First-principles data

formula  symmetry  system  method  result
chalcopyrite cadmium silicon arsenide  -  temperature: 600, bands: hse06, doping: 20  Boltzmann transport at a constant relaxation time (r²SCAN's bands fitted to HSE06's, with spin-orbit coupling)  n-type Seebeck coefficient S (CRTA, n = 10²⁰ cm⁻³, T = 600 K) -147 uV/K; electron m*$_{cond}$ at n = 10²⁰ cm⁻³ and 600 K 0.34 m0; n-type N$_v$*K* at 600 K and a carrier density of 10²⁰ cm⁻³ 2.6; n-type PF_max (600 K, τ = 10 fs) 49.7 μW/(cm K²); n-type PF_max (best axis, 600 K, τ = 10 fs) 58.0 μW/(cm K²); thermoelectric power factor (PF) anisotropy ratio, best/worst axis, with electron doping optimized for the best axis (T = 600 K) 1.2
Ge2 In1 Y2  P4/mbm  -  r²SCAN  shear elastic modulus 36 GPa; modulus of elasticity 92 GPa
Cs6 F16 Ni5 (010)  Cmce  -  r²SCAN  specific surface energy 0.24 J m⁻²
Cr1 S3 Sm1 (100)  Pnma  -  r²SCAN+rVV10  specific surface energy 0.95 J m⁻²
Zr6BI12  R-3  -  r²SCAN+rVV10  shear elastic modulus 18 GPa; modulus of elasticity 42 GPa
O1 S3 Zn4  P$\bar{4}$3m  -  r²SCAN  net magnetization 0.00 μB/atom
Cl1 Cs1 Mn2 O7 V2  Pma2  -  r²SCAN+U  average volume per atom 16.9 Å³ per atom
HgCd2Se3  Cc  -  HSE  calculated band gap 0.93 eV
stannite-type CuZn$_2$GaS$_4$  -  -  r²SCANh  total (electronic + ionic) dielectric constant 8.5
Al1 Na2 Zn2  Immm  -  r²SCAN  average volume per atom 21.8 Å³ per atom
Cu2 In1 S3 (111)  Fdd2  -  r²SCAN+rVV10  specific surface energy 0.67 J m⁻²
BaTe3O7  P21/c  -  r²SCAN with the gap of HSE06, with independent particles  largest principal refractive index in the long-wavelength limit 2.10; single-oscillator energy E$_0$ 7.8 eV